| crystal | case | method | remark | shortest C-N distance from the solute [Å] | shortest C-Co distance from the solute [Å] | Bader charge of the C solute [e] | Voronoi volume of the C solute [Å³] |
|---|---|---|---|---|---|---|---|
| C substituting for Si at the coincidence CoSi$_2$–w-AlN interface (Si-terminated CoSi$_2$(111), N-terminated AlN(000-1)) | most stable site, one solute atom per 1.10 nm², matched at 9:13 surface cells, rotated by 13.9°, AlN strained by 0.7% and 0.7% | r2SCAN meta-GGA | an idealized interface, with no sites tried inside the AlN | 1.40 | 1.81 | -0.08 | 9.9 |